First-principles data

## the third transition state in the aqueous cleavage of the Si-N bond of SiF3-N(CH3)2 (a cluster model of SiCN) by H3PO4, 3 further explicit waters, etchant at 1 mol/L, associative path; at this point: H transfer
B3LYP-D4/C-PCM results
Si-N distance (bond to the leaving group): 1.968 Å
magnitude of the imaginary frequency: 411 cm-1

## fourth intermediate in the aqueous cleavage of the Si-N bond of Si(CH3)(NH2)2-NHSiH3 (a cluster model of SiCN) by HF2⁻ with NH4⁺, 3 further explicit waters, etchant at 1 mol/L, its parts already together, associative path; at this point: adduct
B3LYP-D4/C-PCM results
Si-N distance (bond to the leaving group): 1.975 Å